Q: What does BLYP give for monoclinic Pd₂BaAs₂ (C2/m) (under 3 GPa) (remark: doubtful)?
A: The density of states N(E) averaged over approximately E_F ± 0.2 eV is 0.430 states/eV per atom.

Task: estimate the revM11 result for hexagonal Te₂Se (P6₃mc) (uniaxial strain ε = -1.5% along [0001]).
Answer: calculated direct band gap 4.294 eV

Task: estimate the PBEsol result for tetragonal Pb₃Cd₃LaCe (P4̄m2) (under biaxial strain of -1.2% in the (100) plane).
Answer: calculated electronic band gap 0.00 eV

Task: estimate the r2SCAN+rVV10 result for ZrV2Se4Te2 (P3m1).
Answer: magnetization M 0.25 Bohr magnetons per atom

Task: estimate the LDA result for PdAu2In2 (P-3m1) (on the lattice of CoAu2In2).
Answer: density of states N(E) averaged over approximately E_F ± 0.2 eV 0.361 states/eV per atom

Task: estimate the HSE06 result for PtNi3Al4 (Im-3m).
Answer: ΔH_f -0.80 eV/atom

Q: What does MS-B86bl give for orthorhombic SnMgSTe (Amm2)?
A: The average volume per atom is 26.9 A^3/atom.

Q: What does PET-OMat-S (machine-learned potential) give for AuPbSb (F-43m)?
A: The bulk modulus B_0 is 56 GPa.

Task: estimate the r2SCAN result for Sr2AuAsO6 (C2/m) (+1.5% biaxial strain in the (010) plane).
Answer: average volume per atom 13.5 A^3/atom

Task: estimate the HSE06 result for orthorhombic Mo₄RuNb (Cmmm).
Answer: calculated electronic band gap 0.00 eV

Task: estimate the LDA result for orthorhombic FeMnGe (Pmmn) (under 6 GPa).
Answer: density of states N(E) averaged over approximately E_F ± 0.2 eV 0.710 states/eV per atom, spin polarisation of the electronic states near the Fermi level -30.79 % and largest atomic spin magnetic moment 2.589 Bohr magnetons

Task: estimate the rev-vdW-DF2 result for CaSbSe2F (P4/nmm).
Answer: length of lattice vector a 3.998 Å, unit-cell parameter c 14.16 Å, crystal density 4.969 g/cm³ and nearest-neighbor distance averaged over all atoms 2.554 Å

Task: estimate the r2SCAN result for orthorhombic B₆NAs₅ (Pmm2).
Answer: ΔH_f -0.03 eV/atom

Task: estimate the r2SCAN result for rhombohedral lanthanum scandium oxide (R3̄c).
Answer: m_e* 1.20 m₀

Task: estimate the HSE06 result for cubic TlBiF₆ (Fm3̄m) (+2.4% strain along the [001] axis, no transverse cell relaxation).
Answer: calculated direct band gap 4.287 eV, directionally averaged hole effective mass (harmonic mean) 0.695 m₀, elastic strain energy 5.944 meV atom⁻¹ and uniaxial stress (tension positive) 3.935 GPa

Q: What does MACE-MPA-0 (machine-learned potential) give for orthorhombic Al₂InSb₃ (Imm2) (shear strain of +0.75% between the [010] and [100] directions)?
A: The lowest Γ-point phonon frequency excluding acoustic modes (imaginary reported as negative) is 52.05 cm⁻¹.